First-principles data

PBE0+D3(BJ)-ATM predicts that TaNb3O10 (space group Cm) (remark: doubtful: it includes the strain energy of another functional's geometry) has a formation energy referenced to the Cmmm phases of Ta2O5 and Nb2O5 of -0.307 meV per atom.